{"formula": "cubic hafnium orthosilicate", "sg": "F-43m, #216", "xc": "AM05", "theoretical VBM–CBM gap [eV]": 5.09, "experiment": "HfSiO4 (amorphous): band gap 6.0 eV"}